When the Ge_{Zr}–Ti_{Zr} pair in monoclinic zirconia (charge 0, atom: Ti with 6 O at 1.84 to 2.31 Å, part of the defect) is calculated with HSE06 ΔSCF on r2SCAN geometries (remark: such values missed their lab check, which had only other elements), the Ti 2p core-level shift with respect to Ti_Zr in the 0 charge state is -0.15 eV.
When Ag_{Ti} in rutile titanium dioxide [P4₂/mnm, No. 136] (charge -3, atom: Ti with 6 O at 1.85 to 2.02 Å, 2.9 Å from the defect) is calculated with r2SCAN ΔSCF (remark: such values missed their lab check, which had only other elements; less sure, as charge may have moved towards the hole), the Ti 2p XPS chemical shift relative to the defect-free host is -0.58 eV and the final-state term of the Ti 2p CLS (referenced to the defect-free bulk) is -0.18 eV.